Task: estimate the DFT-LDA result for W2TaMoGe2Si6 (I4mm) (remark: doubtful: it includes the strain energy of another functional's geometry).
Answer: mixing energy relative to WMoGeSi3 and WTaGeSi3 in the P4mm structure 9.217 meV atom⁻¹